First-principles data

r2SCAN+rVV10 on rev-vdW-DF2 geometries run on pristine (100) facet of Cu, ordered monolayer of the carboxylic acid C13H10O2 (R-COOH → RCOO* + ½ H2, R = biphenyl-4-yl), coverage 3.94 molecules nm⁻², 2 per surface cell (remark: not checked against measurements) finished: reaction energy per molecule (from the uncoated surface and the gas, negative if favourable) = -1.90 eV, work function of the uncoated surface = 4.67 eV